First-principles data

crystal, symmetry, functional, remark, result
C10H8O5, P-1, r²SCAN+rVV10, -, C44 7.3 GPa; C55 8.5 GPa; C66 5.3 GPa; C14 1.2 GPa; C15 -0.7 GPa; C16 -1.3 GPa
La2Co, C2/m, r²SCAN+rVV10, elastically unstable, C44 -0.9 GPa; C55 10.8 GPa; C66 8.7 GPa; C15 -3.3 GPa; C25 2.8 GPa; C35 10.6 GPa